Computed values

r2SCAN + T-matrix predicts that the point defect Mo(Al) in alpha-Al2O3 (space group No. 167) (neutral charge state, spin magnetic moment 3 μB) (remark: not checked against measurements; leaves out scattering by the defect's spin or reorientation) has a lowest resonant phonon-scattering frequency, sharp or broad, from the scattering phase shifts of 5.7 THz.
r2SCAN+rVV10//rev-vdW-DF2 gives the reaction SiH2Cl2* → SiH2Cl* + Cl* on Si-terminated tetragonal WSi2(112) precovered with 4.8 CH3 per nm² (1.24 nm² cell) (remark: the same calculation in rev-vdW-DF2 missed its lab check on clean surfaces' barriers; the surface itself rearranges; the layer rearranges into a higher form than its reference, and a lower one may exist; the barrier may be too high, as the path starts above the reactants' lowest state) a reverse Ea relative to isolated adsorbed products of 1.33 eV.
r2SCAN on HSE06 geometries gives B on Ga's site next to interstitial Be in wurtzite GaN (space group P63mc) (charge +1, spin 1/2, about Cs symmetry, nucleus: Ga with 4 N at 1.93 to 2.04 Å, 3.25 Å from the atom with the most spin, mean of 2 alike) (remark: this charge is never the stable one; the isotropic part lacks core polarization; in a test radical the isotropic part was over 25% off the all-electron value) an isotropic hf interaction constant a of ⁶⁹Ga of 44.4 MHz and a ⁶⁹Ga anisotropic hyperfine parameter b (A∥ = a + 2b) of 1.98 MHz.
r2SCAN + one-dimensional multiphonon theory with HSE06 coupling gives the Zr(Si)–Zr(Si) center in low quartz (SiO2) (spin magnetic moments of 0 and 1 μB in charge states 0 and -1, respectively, metastable in charge state -1) (remark: the same atoms are lower as another defect; the pair isn't bound at some charges; one vibration describes it poorly; such values missed their lab check badly, and real capture can be far faster) a direct multiphonon-emission cross section for conduction-band electron capture at 300 K, q = 0 of 2.6e-19 cm².
r2SCAN gives the point defect Cu(Zr) in monoclinic ZrO2 (spin magnetic moments of 1 and 0 μB in charge states -2 and -3, respectively) (remark: the host also self-traps holes; such energies were too low in their lab check) a vertical emission energy for radiative hole capture at charge state -3 of 2.30 eV.
r2SCAN predicts that zinc blende AlN with As on 8.33% of the anion sites (fully relaxed Al48N44As4 supercell) (remark: the same calculation in HSE06 missed its lab check) has a calculated band gap (counting any defect levels) of 1.59 eV.
r2SCAN gives a Ga atom (with a share of the trapped electrons; neighbours O at 1.91, 2.09, 2.18 and 2.27 Å; nearest metal Zn at 2.58 Å; 1.52 Å from the defect) at an O vacancy with one H 2.4 Å away (charge -1; as H on metal; the missing O was bonded to 2 Ga and 1 Zn; the metals nearest to the vacant site are Ga at 1.5 Å, Zn at 1.7 Å, Ga at 2.1 Å, Ga at 2.6 Å and Ga at 2.9 Å) in amorphous Ga-Zn mixed oxide with a molar Ga-to-Zn ratio of 5:1 (remark: a learned potential made the glass; metals trap two of the electrons) an additional s electron count in the atom's sphere compared with its defect-free value of 0.17.
rev-vdW-DF2 gives solid Hf(C15H28N3)(NMe2)3 (C15H28N3 has SMILES CN(C)C(=NC1CCCCC1)[N-]C1CCCCC1) (molecular solid, space group: P21/c, formula units per primitive cell: 4, packing: hypothetical, from the Ti analog) a mean Hf-N bond length of 2.136 Å, an intermolecular d_min(H···H) of 2.12 Å, a minimum intermolecular C–H distance of 2.82 Å and an intermolecular d_min(C···C) of 3.59 Å.